* La–Ta pair (neutral atoms, isolated), lowest electronic state found, relative to the separate atoms: scalar-relativistic ωB97M-V (remark: not checked against measurements; lacks spin-orbit coupling, which matters here) interaction energy at a separation of 1.8 Å 5.231 eV, interaction energy at a separation of 2 Å -0.195 eV, interaction energy at a separation of 2.2 Å -2.109 eV
* O–In pair (neutral atoms, isolated), lowest electronic state found, relative to the separate atoms: scalar-relativistic Hartree-Fock (remark: not checked against measurements) interaction energy at a separation of 0.2 Å 7392.6 eV, interaction energy at a separation of 0.25 Å 4571.8 eV, interaction energy at a separation of 0.3 Å 2991.6 eV, interaction energy at a separation of 0.35 Å 2066.0 eV, interaction energy at a separation of 0.4 Å 1487.6 eV, interaction energy at a separation of 0.45 Å 1090.7 eV
* Ni–Ga pair (neutral atoms, isolated), lowest electronic state found, relative to the separate atoms: scalar-relativistic LDA (remark: not checked against measurements) interaction energy at a separation of 0.6 Å 729.7 eV, interaction energy at a separation of 0.7 Å 429.2 eV, interaction energy at a separation of 0.8 Å 255.0 eV, interaction energy at a separation of 0.9 Å 152.5 eV, interaction energy at a separation of 1 Å 91.86 eV, interaction energy at a separation of 1.1 Å 54.26 eV
* an isolated pair of neutral Ag and Cd atoms, lowest electronic state found, relative to the separate atoms: scalar-relativistic Hartree-Fock (remark: not checked against measurements) interaction energy at a separation of 0.35 Å 8740.9 eV, interaction energy at a separation of 0.4 Å 6020.9 eV, interaction energy at a separation of 0.45 Å 4343.5 eV, interaction energy at a separation of 0.5 Å 3229.7 eV, interaction energy at a separation of 0.6 Å 1848.4 eV, interaction energy at a separation of 0.7 Å 1057.2 eV